Calculated properties

formula; system; method; remark; result
Si(100)-(2×1), with one H on each dimer atom; reaction Si-H* + Sb(NMe2)3 → Si-Sb(NMe2)2* + HNMe2 (ligand exchange on a hydrogen-ended surface), 1.18 nm² cell; RPBE//r2SCAN+rVV10; "not checked against measurements; includes a rearrangement after desorption"; desorption energy of the volatile product -0.91 eV
(101) α-cristobalite SiO2 bearing 4.9 NH2 groups per nm²; etch step (*O)3SiF + HF(g) + H2O(g) → (*O)2SiF2 + *OH + H2O(g) (HF breaking the Si-O back bond, with H2O as the proton's relay), computational cell spanning 1.63 nm² in the surface plane; HSE06-D3(BJ)//r2SCAN+rVV10 with a ωB97M-V cluster correction; "not checked against measurements; a better way to the gas may need less; the surface is metastable, as it has a lower form"; E_des of the gaseous product 0.46 eV